Computed values

Formula	Space group	Functional	Theoretical band gap [eV]
HfRb3S3	C2/m	HSE06	0.74
Mo13Nb3	Pm-3m	r²SCAN	0.00
Ni2PbRb3F9	P-3m1	HSE06	5.61
FeYbRbSe3	Cmcm	r2SCAN+rVV10	0.20